DFT results

low-density amorphous structure of InGaZnO4 at 5.24 grams per cubic centimetre, O atom (bonded to 1 In and 2 Ga at 1.81 to 2.14 Å), no defects, quench #2 by DFT-r2SCAN (remark: such values missed their lab check; a learned potential made the glass) => ¹⁷O QCC (C_Q) 5.17 MHz, EFG tensor asymmetry 0.24